Compound & Method & Result \\
\hline
interstitial P in the amorphous film of an a-Ti0.50Si0.50/Si contact (site 1, 2 Ti and 5 Si neighbors, wide sample 3) & PET-MAD (a learned potential, unrelaxed) & ΔE_seg (bulk reference) 1.83 eV \\
As-doped a-Ti0.50Si0.50/Si contact (sample 14, dopant on Si site 1 in plane 2, with 4 Si neighbors) & PET-MAD (a learned potential, unrelaxed) & ΔE_seg (bulk reference) -0.249 eV \\
Se for Si in plane 1 (site 2, with 2 Ti and 2 Si as neighbours) at a contact of amorphous Ti0.50Si0.50 on Si, sample 10 & r²SCAN (VASP, relaxed) & ΔE_seg (bulk reference) -2.13 eV; ΔΦ_Bn -0.189 eV; dopant-induced volume change 0.0353 Å^3 \\
In-doped a-Ti0.33Si0.67/Si contact (sample 4, dopant on Si site 4 in plane 2, with 4 Si neighbors) & r²SCAN (VASP, relaxed, spin orbit: False) & ΔE_seg (bulk reference) -0.97 eV; ΔΦ_Bn 0.400 eV; dopant-induced volume change 6.35 Å^3 \\
gallium substituted for silicon at site 1 (next to 3 Ge and 1 Si) in atomic plane 1 of wide sample 10 of an amorphous Ti0.50(Si,Ge)0.50 contact on Si0.5Ge0.5 & HSE06+SOC & ΔE_seg (bulk reference) -0.58 eV; ΔΦ_Bn 0.0984 eV \\
C_Ge in the film at the a-Ti0.50Ge0.50/Ge interface (sample 2, site 7, neighbors: 4 Ti, 1 Ge) & PET-MAD (a learned potential, unrelaxed) & ΔE_seg (bulk reference) -0.722 eV \\
Al for Si in the film (site 4, with 6 Ti and 1 Si as neighbours) at a contact of amorphous Ti0.50Si0.50 on Si, sample 6 & r²SCAN (VASP, unrelaxed) & ΔE_seg (bulk reference) -0.502 eV; ΔΦ_Bn 0.0467 eV \\
sample 3 of the contact of amorphous Ti0.50(Si,Ge)0.50 on Si0.5Ge0.5 with Ge replaced by Sb at plane 4, site 4 (3 Ge and 1 Si neighbours) & r²SCAN (VASP, relaxed, spin orbit: False) & ΔE_seg (bulk reference) -0.746 eV; ΔΦ_Bn -0.646 eV; dopant-induced volume change 12.0 Å^3 \\
B for Si in plane 5 (site 1, with 4 Si as neighbours) at a contact of amorphous Ti0.50Si0.50 on Si, sample 3 & HSE06+SOC & ΔE_seg (bulk reference) -0.97 eV; ΔΦ_Bn 1.03 eV \\
Se for Ge in plane 1 (site 6, with 3 Ti, 3 Ge and 2 Si as neighbours) at a contact of amorphous Ti0.50(Si,Ge)0.50 on Si0.5Ge0.5, wide sample 3 & r²SCAN (VASP, unrelaxed) & ΔE_seg (bulk reference) -1.80 eV; ΔΦ_Bn -0.126 eV \\
boron impurity replacing the silicon atom at site 4 (surrounded by 2 Ti and 3 Si) in atomic plane 2 of sample 13 of an amorphous Ti0.50(Si,Ge)0.50 contact to Si0.5Ge0.5 & r²SCAN (VASP, relaxed) & ΔE_seg (bulk reference) 0.343 eV; ΔΦ_Bn 0.0712 eV; dopant-induced volume change -13.5 Å^3 \\
As substituting for Ge in the amorphous layer at the Ti0.50(Si,Ge)0.50/Si0.5Ge0.5 interface (site 1, coordinated by 3 Ti, 1 Ge and 1 Si, sample 16) & PET-MAD (a learned potential, unrelaxed) & ΔE_seg (bulk reference) -0.883 eV \\
interstitial B in an amorphous Pt0.50Si0.50 contact film on Si (site 1, coordinated to 2 Pt, sample 3) & PET-MAD (a learned potential, unrelaxed) & ΔE_seg (bulk reference) 1.90 eV \\
Si-site C impurity in the amorphous overlayer of Ti0.33(Si,Ge)0.67/Si0.5Ge0.5 contact sample #2 (site #2, neighbors Ti ×2, Ge ×1, Si ×2) & r²SCAN (VASP, relaxed) & ΔE_seg (bulk reference) -0.611 eV; ΔΦ_Bn -0.0758 eV; dopant-induced volume change -13.5 Å^3 \\
S in a void of the film (site 3, with 3 Ti, 3 Ge and 1 Si as neighbours) at a contact of amorphous Ti0.50(Si,Ge)0.50 on Si0.5Ge0.5, sample 3 & PET-MAD (a learned potential, unrelaxed) & ΔE_seg (bulk reference) 1.53 eV \\
Sb for Si in the film (site 2, with 3 Ti and 2 Si as neighbours) at a contact of amorphous Ti0.33Si0.67 on Si, sample 2 & PET-MAD (a learned potential, unrelaxed) & ΔE_seg (bulk reference) -0.626 eV \\
amorphous Ni0.50(Si,Ge)0.50 contact on Si0.5Ge0.5 (sample 4) with Se in place of the plane-2 Si atom at site 4 (adjacent to 1 Ni, 2 Ge and 2 Si) & r²SCAN (VASP, relaxed) & ΔE_seg (bulk reference) -2.01 eV; ΔΦ_Bn -0.350 eV; dopant-induced volume change 5.86 Å^3 \\
P_Si at the a-Ti0.62(Si,Ge)0.38/Si0.5Ge0.5 contact (sample 1, plane 4, site 1, neighbours: 2 Ge, 2 Si) & r²SCAN (VASP, unrelaxed) & ΔE_seg (bulk reference) -0.454 eV; ΔΦ_Bn -0.793 eV \\
In-doped a-Co0.50Si0.50/Si contact (sample 3, dopant on Si site 1 in plane 4, with 4 Si neighbors) & PET-MAD (a learned potential, unrelaxed) & ΔE_seg (bulk reference) 0.197 eV \\
In-doped a-Mo0.33Si0.67/Si contact (sample 4, dopant on Si site 4 in plane 4, with 4 Si neighbors) & r²SCAN (VASP, relaxed, spin orbit: False) & ΔE_seg (bulk reference) -0.297 eV; ΔΦ_Bn 0.389 eV; dopant-induced volume change 6.05 Å^3 \\
Al substituting for Ge in the amorphous layer at the Ti0.50(Si,Ge)0.50/Si0.5Ge0.5 interface (site 3, coordinated by 4 Ti, 2 Ge and 1 Si, sample 4) & r²SCAN (our DFT code, unrelaxed, k points: 4) & ΔE_seg (bulk reference) -0.317 eV; ΔΦ_Bn 0.0654 eV \\
substitutional Ga on Ge site 1 (1 Ti and 4 Ge neighbors) in layer 1 of the a-Ti0.50Ge0.50/Ge interface (sample 1) & PET-MAD (a learned potential, unrelaxed) & ΔE_seg (bulk reference) 0.131 eV \\
In substituting for Ge in plane 4 (site 5, 3 Ge and 1 Si neighbors) at the a-Ti0.50(Si,Ge)0.50/Si0.5Ge0.5 interface, wide sample 6 & r²SCAN (VASP, relaxed, spin orbit: False) & ΔE_seg (bulk reference) -0.228 eV; ΔΦ_Bn 0.278 eV; dopant-induced volume change -0.657 Å^3 \\
Ga_Si in the film at the a-Ti0.50Si0.50/Si interface (sample 15, site 7, neighbors: 7 Ti, 1 Si) & r²SCAN (our DFT code, unrelaxed) & ΔE_seg (bulk reference) -0.501 eV; ΔΦ_Bn 0.0316 eV \\